* elementary step HCl* → Cl* + H* on the Si-terminated PtSi(011) surface in the b < a < c axis setting, bearing 7.6 pre-adsorbed Pt per nm², 1.58 nm² cell: rev-vdW-DF2 (remark: not checked against measurements; an adsorbed state may be short-lived; the surface itself rearranges; the layer rearranges into a lower form than its reference; the layer has a lower arrangement that the search missed) reaction energy at infinite separation of the adsorbed species -1.46 eV
* dissociation of adsorbed SiH into adsorbed H and Si on Ir(100): r2SCAN+rVV10//rev-vdW-DF2 (remark: not checked against measurements) reaction energy at infinite separation of the adsorbed species -0.15 eV